tantalum phosphide in I4₁md, (1 1 0) face by RPBE -> adsorption energy of CO by RPBE -1.40 eV
CuSn2Sb3 in Cc by RPBE (remark: relaxed again to a volume 9% larger than its try's) -> adsorption energy of CO by RPBE -0.50 eV, adsorption energy of O less that of CO by RPBE 1.00 eV
Fe₅Ni₃ in P4/mmm, (1 0 4) face by RPBE -> adsorption energy of CO by RPBE -1.45 eV, adsorption energy of COOH by RPBE -0.76 eV, adsorption energy of CO less that of COOH by RPBE -0.69 eV
HfTiRu₂ in P4/mmm by RPBE -> adsorption energy of CO by RPBE -2.019 eV
CeRh₄B₄ in P4₂/nmc, (0 0 1) face by RPBE -> adsorption energy of CO by RPBE -1.249 eV
UIrGe in Pnma, (1 0 1) face, slab: large by RPBE -> adsorption energy of CO by RPBE -1.147 eV
Hf₃Ti₂Sb₃ in P6₃/mcm by RPBE (remark: −1.51 eV on another face) -> adsorption energy of CO by RPBE -1.944 eV
Zr₂TiN₃ in Immm, (0 1 0) face by RPBE -> adsorption energy of CO by RPBE -0.61 eV